Computed values

- interstitial-type O defect near the boundary of non-crystalline HfO2 on non-crystalline InGa3Zn2O8, on the amorphous HfO2 side of interface 2 at 0.1 Å, 1 In + 2 O neighbours in the +2 state and 2 Ga + 1 In + 1 Zn in the -2 state: TASK (remark: one site in one model; the defect moves or rebonds away from this site; the same calculation in HSE06 missed its lab check) defect level (0/-2) above E_V of a-InGa3Zn2O8 1.43 eV
- interstitial-type In defect near the boundary of non-crystalline Al2O3 on non-crystalline InGa3Zn2O8, 2.8 Å into the amorphous InGa3Zn2O8 from interface 1, bonded to 6 O at charge +3, bonded to 1 Ga + 3 O at charge +1: TASK (remark: one site in one model; the glass itself may hold the carrier; includes a wider rearrangement of the stack; not converged with the cell's size; the same calculation in HSE06 missed its lab check) defect level (+3/+1) above E_V of a-InGa3Zn2O8 2.00 eV